1. AlC$_2$TiW$_2$ (#194), substitutional Si on the Al site (Si$_\text{Al}$), site fraction 1/8: PET-OMat-S (machine-learned potential) ΔE$_{sub}$ 0.4 eV